Computed values

formula & symmetry & system & functional & remark & minimum interatomic distance r$_{min}$ for Br-Br pairs [Å] & minimum Br–Al nearest-neighbor distance [Å] & minimum interatomic distance r$_{min}$ for Al-Al pairs [Å] \\
\hline
Al (aluminum) & Fm-3m & random distribution of Br on the Al sublattice, 5.8 for every 100 atomic sites of the perfect crystal & DFT (PBEsol) & the lattice partly rebuilt itself on relaxing; a cell changed shape, which a film might not allow & 3.05 & 2.44 & 2.60 \\